First-principles data

compound; space group; method; result
intermetallic CaLa5Zn6; Cmmm, no. 65; r²SCAN; "partial DOS of Ca 3d states at E_F per eV and Ca atom 0.50; partial DOS of La 5d states at E_F per eV and La atom 1.40; partial DOS of La 4f states at E_F per eV and La atom 0.15; partial DOS of Zn 3d states at E_F per eV and Zn atom 0.016"
Cu2SrGeSi; I4mm, no. 107; r²SCAN; "partial DOS of Sr 4d states at E_F per eV and Sr atom 0.29; partial DOS of Cu 3d states at E_F per eV and Cu atom 0.12; partial DOS of Ge 4s states at E_F per eV and Ge atom 0.036; partial DOS of Ge 4p states at E_F per eV and Ge atom 0.42; partial DOS of Si 3p states at E_F per eV and Si atom 0.37"
Pd8GaSb2 (palladium gallium antimonide); Immm, no. 71; r²SCAN; "partial DOS of Pd 4d states at E_F per eV and Pd atom 0.21; partial DOS of Ga 4s states at E_F per eV and Ga atom 0.061; partial DOS of Ga 4p states at E_F per eV and Ga atom 0.30; partial DOS of Sb 5s states at E_F per eV and Sb atom 0.060; partial DOS of Sb 5p states at E_F per eV and Sb atom 0.38"
intermetallic VNi14Zn; P4/mmm, no. 123; r²SCAN; "partial DOS of V 3d states at E_F per eV and V atom 0.93; partial DOS of Ni 3d states at E_F per eV and Ni atom 1.00; partial DOS of Zn 3d states at E_F per eV and Zn atom 0.012"
SnAgGeTe3; P21/m, no. 11; r2SCAN+rVV10; partial DOS of Te 5p states at E_F per eV and Te atom 0.39
RuAlSi; P-1; r²SCAN; "partial DOS of Ru 4d states at E_F per eV and Ru atom 0.18; partial DOS of Al 3p states at E_F per eV and Al atom 0.036; partial DOS of Si 3p states at E_F per eV and Si atom 0.050"
intermetallic Rh14IrZn; Amm2, no. 38; r²SCAN; "partial DOS of Rh 4d states at E_F per eV and Rh atom 1.26; partial DOS of Ir 5d states at E_F per eV and Ir atom 1.02; partial DOS of Zn 3d states at E_F per eV and Zn atom 0.024"
intermetallic Sr5LaAg6; Immm, no. 71; r²SCAN; "partial DOS of Sr 4d states at E_F per eV and Sr atom 0.88; partial DOS of La 5d states at E_F per eV and La atom 1.43; partial DOS of La 4f states at E_F per eV and La atom 0.17; partial DOS of Ag 4d states at E_F per eV and Ag atom 0.042"
intermetallic SrGa5; I4/mmm, no. 139; r²SCAN; "partial DOS of Sr 4d states at E_F per eV and Sr atom 0.29; partial DOS of Ga 4s states at E_F per eV and Ga atom 0.050; partial DOS of Ga 4p states at E_F per eV and Ga atom 0.20"
Ba2Pt2In3Sn; Cm; r²SCAN; "partial DOS of Ba 5d states at E_F per eV and Ba atom 0.51; partial DOS of Pt 5d states at E_F per eV and Pt atom 0.25; partial DOS of In 5s states at E_F per eV and In atom 0.067; partial DOS of In 5p states at E_F per eV and In atom 0.49; partial DOS of Sn 5s states at E_F per eV and Sn atom 0.052; partial DOS of Sn 5p states at E_F per eV and Sn atom 0.51"
intermetallic Ti2VRh; P4/mmm, no. 123; r²SCAN; "partial DOS of Ti 3d states at E_F per eV and Ti atom 0.82; partial DOS of V 3d states at E_F per eV and V atom 0.80; partial DOS of Rh 4d states at E_F per eV and Rh atom 0.39"
intermetallic Pt3Zn4; R-3m, no. 166; r²SCAN; "partial DOS of Pt 5d states at E_F per eV and Pt atom 0.23; partial DOS of Zn 3d states at E_F per eV and Zn atom 0.012"